[r2SCAN+rVV10] lutetium-doped wurtzite Al0.67Sc0.33N (2.08% of cation sites), cell and ions relaxed to zero stress, one Al31Sc16LuN48 SQS cell, single ferroelectric domain: clamped-ion piezoelectric stress constant e33 = -0.50 C/m2, ion-relaxation contribution to e33 = 3.06 C/m2, C33 at fixed internal atomic coordinates = 359 GPa
[HSE06-D3(BJ)//r2SCAN+rVV10] Si(100)-(2×1), with one H on each dimer atom, etch step (*Si)2(*SiH)Si(OH) + HF(g) → (*Si)(*SiH)SiF(OH) + *SiH (HF breaking the Si-Si back bond), 1.18 nm² cell (remark: not checked against measurements): energy change on adsorption of the intact reactant (negative if bound) = -0.49 eV, reaction energy ΔE_r (product relative to isolated reactants) = -0.59 eV
[DFT (r2SCAN)] amorphous InGaZnO4 with a low mass density of 5.24 g cm⁻³, O atom (bonded to 1 In and 2 Zn; 2.98 Å from the defect) at interstitial H (charge -1; as H on metal; nearest metals Zn at 1.6 Å, Zn at 2.6 Å, Ga at 2.7 Å, Zn at 3.1 Å and In at 3.1 Å) (remark: such values missed their lab check; a learned potential made the glass; usually not the lowest form at this charge): ¹⁷O quadrupolar coupling constant C_Q = 4.74 MHz, electric-field-gradient (EFG) asymmetry η = 0.16
[transition-state theory on r2SCAN+rVV10] Mo(110) (clean surface), MoOCl4 adsorbed on a full inhibitor layer of bis(dimethylamino)dimethylsilane (bound by SiMe2(NMe2)2 → SiC6H17N2* + ½ H2; 2.0 per nm²), simulation cell cross-section 1.54 nm² (remark: not checked against measurements; the adsorbed precursor is ionized, so this holds only at about one per cell; with estimated vibrations): E_a(molecular desorption, 400 °C) in the Arrhenius rate law = 2.86 eV, log10(ν_des / s⁻¹) for desorption of the intact molecule at 400 °C = 16.6, log10 of the molecular desorption rate constant in s⁻¹ at 250 °C = -11.0, log10 of the molecular desorption rate constant in s⁻¹ at 400 °C = -4.9, log10 of the molecular desorption rate constant in s⁻¹ at 550 °C = -1.0
[LAK ΔSCF on r2SCAN geometries] Mo(110)–amorphous Al2O3–Mo(110) junction with O added at an areal density of 6.2 nm⁻², O atom (bonded to 1 Si at 1.64 Å and 2 Al at 1.82 to 1.95 Å; bonded to the added Si; 3.9 Å into the amorphous Al2O3 from the electrode's outer plane) at Si on Al's site (2.9 Å into the amorphous Al2O3 from the electrode's outer plane) in a stack (remark: atoms' shifts narrowly missed their lab check; one small model of the interface; the stack has a lower, rebuilt form; includes a wider rearrangement of the stack): O 1s CLS vs. the same atom with the defect absent = 1.92 eV
[DFT (r2SCAN)] amorphous indium gallium zinc oxide with an atomic ratio of In:Ga:Zn = 2:1:1, In atom (bonded to 5 O and 1 H; to 6 O without the defect; 2.14 Å from the defect) at an O vacancy holding one H (charge -1; as H on metal; the missing O was bonded to 1 In, 1 Ga and 1 Zn; nearest metals Zn at 1.9 Å, In at 2.2 Å, Ga at 2.4 Å, Ga at 3.0 Å and Ga at 3.4 Å) (remark: not checked against measurements; a learned potential made the glass; metals trap two of the electrons, and in HSE06 such forms are almost never as stable as charge +1; includes a lasting rearrangement of the glass; without the cell's charged background, about 0.2 eV higher per unit of positive charge; with the core hole its sign may differ): initial-state In 1s core-level binding energy shift relative to the In average in the defect-free film = -0.15 eV, initial-state chemical shift of the In 1s XPS binding energy from the same atom's defect-free value = 0.53 eV
[hybrid DFT (HSE06)] cristobalite-like GeSe2 (space group I-42d, #122), antimony at the germanium position (Sb(Ge)) (remark: a charge may not be stable; this method missed its lab check on levels): spectral width of the emission at T = 300 K (e⁻ capture, initial q = 0) = 0.39 eV
[rev-vdW-DF2] AlCl2 adsorbed on Ir(111): net Bader charge of the adsorbate = 0.78 e, ΔΦ (after minus before adsorption) at one adsorbate per 1.03 nm² = 0.23 eV, highest adsorbate normal-mode frequency (harmonic approximation) = 545 1/cm
[DFT (PBEsol)] clean Si0.5Ge0.5(001)-2×1, band of the rock of SiH3 bonded to Si (mixed with the motion of the slab's own bonds; 2 modes per cell) at the reacting site after the step SiH4(g) → SiH3* + H* (at the two atoms of one dimer (bare Si and bare Si)), 2.5 nm² cell (remark: not checked against measurements; the product may have lower forms; rough, from few k-points): total in-plane IR intensity per cell (both components added) = 60 km/mol
[a collision-limit estimate on ωB97M-V//PBE0-D3(BJ) with Lindemann falloff] gas-phase reaction HfCpCl3 → HfCl3 + Cp (remark: not checked against measurements): log10 of the upper limit to the rate constant in s⁻¹ at 300 °C in 100 Pa of N2 = -18.9
[CCSD(T)//ωB97X-D3(BJ)] gas-phase EI fragmentation AsBr3 + e⁻ → [AsBr2]⁺ + Br + 2e⁻ (remark: not checked against measurements): minimum energy thermochemically required for the reaction at 0 K = 10.86 eV
[r2SCAN-D4//rev-vdW-DF2] gaseous ZrC10H27N3Si in the saturated vapor over solid Zr2(C6H15NSi)2(NMe2)4 (C6H15NSi has SMILES CC(C)(C)[Si](C)(C)[N-2]), molecular solid, space group: P21/c, formula units per primitive cell: 2 (remark: the same calculation in rev-vdW-DF2 missed its lab check on differences between like compounds; melting and decomposition are ignored; this method overstates metal-organics' vapor pressures, on average over tenfold; a very soft mode may overstate the entropy and pressure): mole fraction at T(P_vap = 1 Torr) = 3.2e-26
[HSE06 + Boltzmann transport with a constant mean free path] LuRuB2 (space group Pnma, #62), relaxed using the r2SCAN functional, b the shortest axis and c the longest (remark: the same calculation in r2SCAN missed its lab check): normal Hall coefficient at 295 K (low field along a, negative for n-type conduction) = 3.71 ×10⁻¹⁰ m³/C, weak-field ordinary Hall coefficient at 295 K with the magnetic field along the b axis = 8.32 ×10⁻¹⁰ m³/C, low-field ordinary Hall coeff. (295 K, B ∥ c, n-type negative) = 4.75 ×10⁻¹⁰ m³/C, direction-averaged ordinary low-field Hall coefficient R_H at 295 K (negative for electrons) = 5.59 ×10⁻¹⁰ m³/C
[ωB97M-V//r2SCAN+rVV10 with a CCSD(T) cluster correction] amorphous SiO2 (4.1 OH/nm²), etch step (*O)3Si(OH) + HCl(g) → (*O)3SiCl + H2O(g) (HCl replacing OH), one Si at the site coordinated before the step to O at 1.59, 1.61, 1.64 and 1.65 Å, 1.45 nm² simulation cell (remark: not checked against measurements; one patch of a glass that a learned potential made; one site of one small amorphous model; the surface is metastable, as it has a lower form): energy of adsorption before the reaction step (negative if bound) = -0.39 eV, energy change of reaction, separated reactants to products after desorption = 0.49 eV, reaction energy before product desorption, relative to the separated reactants = 0.28 eV, product desorption energy = 0.21 eV
[hybrid DFT (HSE06)] SiO2-on-silicon system with (111) substrate orientation, O atom (bonded to 2 Si at 1.59 to 1.60 Å with an angle of 167°; 3.0 Å from the defect's centre; 5.9 Å into the amorphous SiO2 from the interface) at interstitial H (charge +1; 5.1 Å into the amorphous SiO2 from the interface) in a stack (remark: one small model of the interface): ground-state intrinsic atomic orbital (IAO) charge on the oxygen atom = -0.92 e
[HSE06 on r2SCAN geometries] Ru interstitial in a-In2O3, averaged over cells with only the lowest-energy site of each counted (remark: not checked against measurements; a learned potential made the glass; charge or spin leaves the guest in some cells; an electronic state is unsure; inside a band): (0/1−) thermodynamic transition level above the valence band edge = 3.52 eV